First-principles data

m-hafnium(IV) oxide, Lu-on-Hf substitution, overall spin moment 2 μB when the defect charge is +1, 1 μB when it is 0 by HISS (remark: the same atoms are lower as another defect; the host also self-traps holes; such values missed their lab check) → vertical photoionization energy (hole release from charge +1) 2.08 eV